| Formula | Symmetry | System | Theory | Remark | Result |
|---|---|---|---|---|---|
| Mo | Im$\bar{3}$m | randomly distributed Sb_Mo substitutional defects, 3.0 defects per 100 lattice sites | LDA on PBEsol geometries | - | N(E$_F$) 0.57 states/(eV atom) |
| amorphous Al2O3 between Mo(110) electrodes with 6.2 more O per nm² | - | Al atom (bonded to 4 O at 1.77 to 1.88 Å; 2.6 Å from the defect's centre; 2.5 Å into the amorphous Al2O3 from the electrode's outer plane) at H on O's site (1.0 Å outside the electrode's outer plane) in a stack | r2SCAN ΔSCF | atoms' shifts narrowly missed their lab check; one small model of the interface; the stack has a lower, rebuilt form; the frozen core made Al's shifts 12% off in test molecules | ΔE$_B$(Al 2p) relative to the same atom in the defect-free system -0.16 eV |
| amorphous indium-gallium oxide (1:5 In:Ga) | - | O atom (bonded to 2 In and 2 Ga; 3.95 Å from the defect) at interstitial H (charge +1; as a hydroxyl; nearest metals Ga at 2.4 Å, In at 2.6 Å, Ga at 2.7 Å, Ga at 2.9 Å and Ga at 3.0 Å) | LAK on r2SCAN geometries | such values missed their lab check; a learned potential made the glass | ¹⁷O C_Q 1.75 MHz |
| B1 MgO | - | ($\mathrm{v_{Mg}}$–$\mathrm{Li_{Mg}}$) defect complex, charge -1, spin 1, about C2v symmetry, nucleus: Mg with 6 O at 2.03 to 2.15 Å, 2.1 Å from the atom with the most spin, mean of 2 alike | DD-PBE0 on HSE06 geometries | the isotropic part lacks core polarization | isotropic hyperfine constant a(²⁵Mg) 1.24 MHz; b(²⁵Mg) = (A∥ − a)/2 -0.15 MHz |